Al(N(CH3)2)2Cp adsorbed on Al-terminated θ-CuAl2(001) by rev-vdW-DF2 (remark: this method missed its lab check on binding energies) => harmonic free energy of adsorption at 10 Pa and 200 °C -0.95 eV, harmonic free energy of adsorption at 10 Pa and 300 °C -0.62 eV, harmonic free energy of adsorption at 10 Pa and 400 °C -0.29 eV
amorphous HfO2 with 6.7 OH/nm², reaction O-H* + Hf(OtBu)4 → O-Hf(OtBu)3* + tBuOH (Hf(OtBu)4 = tetrakis(tert-butoxo)hafnium) at a full inhibitor layer of trimethoxy(propyl)silane (bound by Si(nPr)(OMe)3 + H* → SiC5H13O2* + CH4O; 2.5 per nm²), less one molecule per cell,, 1.19 nm² supercell, gas pressure 10 Pa by transition-state theory on HSE06-D3(BJ)//r²SCAN+rVV10 (remark: not checked against measurements; from a constrained structure, not a true saddle; one patch of a glass that a learned potential made; the top may be a constrained point on the way into the layer; with estimated vibrations) => decadic logarithm of the reverse reaction rate constant, k in s⁻¹, at 250 °C 8.5, log10 of the reaction probability per impingement at T = 250 °C -13.5
B-Ta2O5 in C2/c, interstitial Mg by r2SCAN meta-GGA (remark: this charge state isn't settled) => distance between Mg and its nearest neighbor O in the +1 charge state 1.94 Å
a-InGaZnO (In:Ga:Zn = 4:1:1), In atom (bonded to 5 O; 2.60 Å from the defect) at interstitial H (charge +1; as a hydroxyl; nearest metals In at 2.6 Å, In at 2.6 Å, In at 2.7 Å, In at 3.2 Å and In at 3.5 Å) by r2SCAN meta-GGA (remark: not checked against measurements; a learned potential made the glass; the structure isn't a minimum in HSE06; without the cell's charged background, about 0.2 eV higher per unit of positive charge; with the core hole its sign may differ) => initial-state In 1s core-level binding energy shift relative to the In average in the defect-free film -0.23 eV, In 1s BE shift (initial state only, same atom, defective minus pristine) 0.19 eV
InGaZnO4 (amorphous, low density, 5.24 g/cm³), O atom (neighbours Ga at 1.84 Å (which has 4 O), Ga at 1.89 Å (4 O), Zn at 2.01 Å (5 O); 2.53 Å from the defect) at an O vacancy holding one H (charge -1; as H on metal; the missing O was bonded to 2 In and 1 Ga; nearest metals In at 1.6 Å, In at 2.0 Å, In at 2.9 Å, In at 3.5 Å and Ga at 3.5 Å) by HSE06 on r²SCAN geometries (remark: such values missed their lab check; a learned potential made the glass; metals trap two of the electrons, and in HSE06 such forms are almost never as stable as charge +1) => ¹⁷O quadrupolar coupling constant C_Q 4.83 MHz, asymmetry parameter η of the electric field gradient tensor 0.43
bare ruthenium(0001), reaction Ru(chd)(CO)3 → C9H7O3Ru* + H* (by C-H scission; Ru(chd)(CO)3 = tricarbonyl(1,3-cyclohexadiene)ruthenium) at a full inhibitor layer of acetic acid (bound by AcOH → C2H3O2* + ½ H2; 7.6 per nm²), less one molecule per cell,, 1.57 nm² supercell, gas pressure 10 Pa by transition-state theory on rev-vdW-DF2//r²SCAN+rVV10 (remark: not checked against measurements; with estimated vibrations) => Arrhenius activation energy Ea with the adsorbed state as initial state, T = 250 °C 1.74 eV, log10 of the surface reaction rate constant relative to the adsorbed state, k in s⁻¹, T = 250 °C -6.5, log10 of the reaction probability per impingement at T = 250 °C -22.2
the reaction Ti(N(CH3)2)2CpN* → Ti(N(CH3)2)2(Cp)* + N* on N/Ti-terminated TiN(100) by optB88-vdW//rev-vdW-DF2 (remark: the same calculation in rev-vdW-DF2 missed its lab check; a much lower path may exist; DFT didn't follow the whole path) => barrier height from the adsorbed reactant to the transition state 2.42 eV
GaN (gallium nitride), O_N, defects of charge +1 at 1 × 10²⁰ cm⁻³, no scattering by free electrons or holes by PBEsol (partly with r²SCAN force constants) + T-matrix and Boltzmann transport (remark: the same calculation in r2SCAN missed its lab check on dopants that give free carriers; the defect's scattering is probably a little low) => phonon thermal conductivity normal to the c-axis at room temperature 186 W/(m·K), phonon thermal conductivity parallel to the c-axis at room temperature 179 W/(m·K)
Si (silicon), Mo_i, charge +1, spin 1/2, about C3v symmetry, nucleus: Mo with 10 Si at 2.43 to 2.80 Å, part of the defect and with the most spin by HSE06 hybrid DFT (remark: not checked against measurements; sensitive to the k-mesh) => molybdenum-95 NQCC -1.85 MHz, ηQ 0.00
amorphous SiOₓ with x = 1.5 (modelled as Si44O66), reaction Si-O + H2O → Si-OH + H-O of one molecule with one Si-O bond, at one 1.6 Å bond picked as typical, with the attacked Si bonded to 4 O, and the leaving O to 2 Si at an angle of 156° to the bond by rev-vdW-DF2 on r²SCAN+rVV10 geometries (remark: barely checked against measurements; the glass is a bond-switching model; probably about 0.2 eV too low, to judge by coupled cluster on molecules; the attacked bond doesn't fully break; a higher saddle may lie on the way) => transition-state energy relative to the gas-phase molecule and pristine glass 1.27 eV, energy barrier relative to the most stable pre-reaction complex at the bond 1.18 eV
regular Hf-O bond near the a-HfO2/a-SiO2 interface, 2.1 Å into the amorphous HfO2 from interface 1, total charge 0, reaction: among the atoms of Hf-O + H2O, a step that breaks Hf-O, Hf-O, Hf-O and O-H and forms Hf-O, Hf-O, Hf-O, Hf-O, Hf-O and O-H by HISS (remark: one path at one site in one model; a more direct path may be much lower; not checked against measurements) => ETS relative to neutral site + H2O(g) 2.26 eV
(Y, Ta) co-doped monoclinic Hf0.5Zr0.5O2 (P21/c) with 12.5% Y and 12.5% Ta on the cation sites, zero stress, one Hf12Zr12Y4Ta4O64 special quasirandom structure (SQS) by r²SCAN+rVV10 (remark: not checked against measurements) => average high-frequency dielectric constant ε∞ 4.76
hydroxylated α-cristobalite SiO2(101) (single silanols, 4.9 OH/nm²), Mg atom (in H2MgN; bonded to N, and to 2 O of the surface) of the adsorbed product of the step O-Mg(C5H5)* + NH3 → O-Mg(NH2)* + CpH (earlier: MgCp2 binds at O-H and loses Cp as CpH), coverage = 0.61/nm2 by PBEsol ΔSCF on r²SCAN+rVV10 geometries (remark: its lab check passed, but had no case like this; its calibration, in a metal, may not carry over; the product may have lower forms) => Mg 2p3/2 BE (vs. E_vac of the adsorbate-free surface, one-point calibration to experiment) 56.23 eV
Si-doped Σ5 (310)[001] symmetric tilt grain boundary of bcc Mo, one segregated atom for every 0.78 nm² of boundary by DFT (PBEsol) (remark: the same calculation in r2SCAN missed its lab check) => min E_seg vs. substitutional solute in bulk Mo (E_seg < 0: segregation favored) -0.48 eV
the reaction Ni(iPr-dad)2(g) + 4 SiH2Cl2(g) → NiSi2(s) + 4 CH3C(CH2)NH2(g) + 2 SiCl2(g) + 2 C2H4(g) + 4 HCl(g), iPr-dad: 1,4-diisopropyl-1,4-diazabutadiene by RPBE//rev-vdW-DF2 (remark: this method missed its lab check, putting depositions too far uphill) => reaction energy (electronic) 4.51 eV, ΔrG at 200 °C, pi = 1 bar for every gas -1.21 eV, ΔrG at 300 °C, pi = 1 bar for every gas -2.36 eV, ΔrG at 400 °C, pi = 1 bar for every gas -3.51 eV
splitting of surface-bound AlCl into adsorbed aluminum and chlorine atoms on W(110) by harmonic transition-state theory on RPBE//rev-vdW-DF2 (remark: DFT didn't follow the whole path) => log10 k_fwd (s⁻¹) at 200 °C 3.4, log10 k_fwd (s⁻¹) at 300 °C 4.9, log10 k_fwd (s⁻¹) at 400 °C 6.0, log10 of the backward rate constant in site⁻¹ s⁻¹ at 300 °C and unit coverages 8.0, log10 of the reactive sticking probability at 300 °C 0.0
4H-silicon carbide in P63mc, no. 186, As_Si-N_C, 4H polytype, charge +1, spin 1/2, on the hexagonal site of C and the quasi-cubic site of Si, about Cs symmetry, nucleus: C with 4 Si at 1.86 to 1.90 Å, 4.67 Å from the atom with the most spin, mean of 2 alike by HSE06 hybrid DFT => A_iso(¹³C) 14.3 MHz, ¹³C anisotropic hyperfine parameter b (A∥ = a + 2b) 1.05 MHz, Voronoi spin population of the atom 0.012 electrons, l = 0 projected spin population in the atom's PAW sphere 0.002 electrons, atomic p spin population ρp (PAW sphere) 0.005 electrons
thermal ALD of MoSi2 on Si-terminated hexagonal MoSi2(10-11) from MoF5, then Si2H6, doses: 10 Pa for 2 s then 100 Pa for 10 s, with 5 s purges by a mean-field microkinetic model on rev-vdW-DF2 (worse than guessing on published processes) (remark: this model missed its lab check; some by-products' volatility is assumed; saturation is unsure, as dense layers rebuild the surface; a dose's limit may be the assumed depth at some temperatures) => T_min of the ALD window (scan range 50–400 °C) 75 °C, upper edge of the ALD window within the scanned range of 50 to 400 °C 400 °C
isolated slab of 6 cation layers cleaved from bulk rutile GeO2 (P42/mnm) along the (101) plane, 2 by 1 cell, each surface having taken up 2 H2O for every 46 Å² by r²SCAN+rVV10 (remark: the same calculation in HSE06 missed its lab check; sensitive to the arrangement of H; the k-mesh can miss a band edge) => ionization energy from the bulk VBM averaged over both surfaces 7.28 eV
polar orthorhombic (Pca21) HfO2 with La on 3.12% of the cation sites and Ta on 3.12% of the cation sites, fully relaxed, one Hf30LaTaO64 SQS, lowest unconstrained polarization switching pathway found for 32 f.u. by HSE06 on r²SCAN+rVV10 geometries (remark: not checked against measurements) => activation barrier for ferroelectric switching 68.2 meV per formula unit
the gas-phase ligand exchange Ir(acac)(CO)2 + AlI3 → IrI(CO)2 + Al(acac)I2, acac: acetylacetonate by ωB97X-D3(BJ) => molar entropy of the transition structure for elementary step 1 of 2 on the singlet PES relative to the separated reactants (298 K, 1 bar) -192.5 J/(mol K), ZPE(TS) − ΣZPE(separated reactants) for step 1 of 2 on the singlet path 1.2 kJ/mol
a-Al2O3 on a-SiO2, O vacancy (charge +2; 1.2 Å into the amorphous Al2O3 from the interface; nearest its centre are O at 1.7 Å, Al at 1.9 Å and Al at 2.0 Å) in a stack by PBEsol on HSE06 geometries (remark: atoms' shifts narrowly missed their lab check; one small model of the interface; includes a wider rearrangement of the stack) => defect-induced initial-state O 1s core-level shift for one atom 1.7 Å from the defect center 3.84 eV, defect-induced initial-state Al 2p core-level shift for one atom 1.9 Å from the defect center 1.91 eV, defect-induced initial-state Al 2p core-level shift for one atom 2.0 Å from the defect center 1.73 eV, defect-induced initial-state O 1s core-level shift for one atom 2.3 Å from the defect center 1.47 eV, defect-induced initial-state Al 2p core-level shift for one atom 2.5 Å from the defect center 1.07 eV, defect-induced ΔEB(O 1s) (initial state, one atom 2.6 Å from the defect center, 3rd highest of 3 distinct values there) 0.99 eV
SiH2F(a) → SiHF(a) + H(a) step on the C49-TiSi2(021) slab terminated by Si (bulk cell with a < c < b) by rev-vdW-DF2 (remark: the surface itself rearranges) => r(Si···H) of the scissile bond in the transition structure 1.79 Å, transition-state imaginary-mode wavenumber with immobile slab atoms, sign dropped 251 cm-1, net Bader charge on the adsorbate in the activated complex -0.51 e, ZPE(TS) − ZPE(reactant state) -0.09 eV
2H-tungsten disulfide, Ni_i by HSE06 hybrid DFT (remark: a lower state may be missing; less sure for a partly filled d or f shell; this method missed its lab check) => (0/+) CTL above the VBM 0.41 eV, (0/+) CTL below the CBM 1.18 eV
HfCoP in Pnma, no. 62, geometry optimized at the r²SCAN level, axis convention b < a < c by PBEsol + Boltzmann transport with a constant mean free path (remark: the same calculation in r2SCAN missed its lab check) => weak-field ordinary Hall coefficient at 295 K with the magnetic field along the a axis -170 ×10⁻¹⁰ m³/C, low-field Hall coefficient R0 for H ∥ b at T = 295 K 23.2 ×10⁻¹⁰ m³/C, low-field ordinary Hall coeff. (295 K, B ∥ c, n-type negative) 120 ×10⁻¹⁰ m³/C, directional mean of the ordinary Hall coefficient for ωcτ ≪ 1 at 295 K (RH < 0 for electrons) -9.00 ×10⁻¹⁰ m³/C
Ge(100)-(2×1):H with one H per dimer atom, etch step (*Ge)2GeF2 + HCl(g) → (*Ge)GeClF2 + *GeH (HCl breaking the Ge-Ge back bond; once the site has reacted with 1 HF), 1.28 nm² surface cell by transition-state theory on HSE06-D3(BJ)//r²SCAN+rVV10 (remark: r2SCAN+rVV10 missed its lab check on barriers) => log₁₀[r(1 Torr, 25 °C)/s⁻¹] for reaction from the gas phase (r per free site) -23.8, log₁₀[r(1 Torr, 250 °C)/s⁻¹] for reaction from the gas phase (r per free site) -12.2, log₁₀[r(1 Torr, 600 °C)/s⁻¹] for reaction from the gas phase (r per free site) -5.9, log base 10 of the per-second reaction rate constant of the adsorbed species at 25 °C -19.1, log base 10 of the per-second reaction rate constant of the adsorbed species at 250 °C -5.6, log base 10 of the per-second reaction rate constant of the adsorbed species at 600 °C 1.6
substitutional H on an O site in amorphous indium zinc oxide (In/Zn = 1/1), averaged over sites, Fermi level at EC, chemical potentials from ½O2 and ½H2 by HSE06 hybrid DFT (remark: a learned potential made the glass; not checked against measurements; some of its traps are shallow in r2SCAN, and may ionise in a larger cell) => formation energy of the defect in the -1 charge state 4.66 eV
Se-adatom defect on free-standing monolayer GeSe in the puckered phase by r²SCAN+rVV10+SOC (remark: one charge is never the lowest in HSE06 (negative U); such values missed their lab check) => (-/0) CTL above the VBM 1.41 eV, (-/0) CTL below the CBM 0.16 eV, ε(0/-1) vs. vacuum -3.56 eV
pristine NiAl(110), surface Ni atom (bonded to 6 Al and 3 Ni, and to W of the adsorbate; 0.3 Å below the adsorbate-free surface's top heavy atom) beside intact adsorbed WF6, coverage = 1.08/nm2 by RPBE ΔSCF on r²SCAN+rVV10 geometries (remark: its lab check passed, but had no case like this; partly dissociated, with a bond stretched by over 18%; may be in another magnetic state; at best metastable, as a reacted form is lower) => Ni 2p3/2 binding energy (referenced to the Fermi level, calibrated to one measured line) 853.12 eV, Ni 2p3/2 BE shift from the substrate signal 0.24 eV
single Ru atom adsorbed on a pseudomorphic Rh bilayer on Ir(111) by RPBE (remark: the same calculation in r2SCAN+rVV10 missed its lab check on metal adatoms; functionals disagree on its spin; the added element's arrangement is assumed) => Eb of the adatom relative to the free atom (negative = bound) -4.216 eV
Ge–O bond cleavage by aqueous F⁻ in Ge(OH)2F-OSiH3 (a cluster model of SiGe oxide), 3 additional explicit water molecules, 1 M etchant, associative mechanism by ωB97M-V/C-PCM//B3LYP-D4 (remark: this method missed its lab check) => free energy of the pre-reaction complex with respect to the isolated reactants at 25 °C 5.1 kJ/mol, Gibbs free energy change at 25 °C from the separated reactants to transition state 1 (Ge-F bond-forming step) 13.0 kJ/mol, Gibbs free energy at 25 °C of adduct intermediate Int1 referenced to the infinitely separated reactants -32.4 kJ/mol, Gibbs free energy of TS2 (Ge–O bond formation) relative to the separated reactants at 25 °C -11.7 kJ/mol, G(INT2, adduct) − G(separated reactants) at 25 °C -11.4 kJ/mol, TS3 Gibbs energy vs. free reactants (2 H transfers, 25 °C) 24.4 kJ/mol
P42/nmc tetragonal Hf0.5Zr0.5O2, Ba on 3.12% of cation sites, compensating O vacancies on 1.56% of O sites, epitaxially strained to the (111) plane of the polar phase at +2% biaxial strain, in its own lowest-energy orientation, single Zr16Hf15BaO63 SQS by r²SCAN+rVV10 (remark: the tetragonal cell is distorted, and is tetragonal only on average) => average effective coordination number of Ba 8.4, mean interatomic distance from Ba to its bonded neighbors 2.652 Å, average effective coordination number of Hf 6.4, mean interatomic distance from Hf to its bonded neighbors 2.129 Å, average effective coordination number of Zr 6.6, mean interatomic distance from Zr to its bonded neighbors 2.154 Å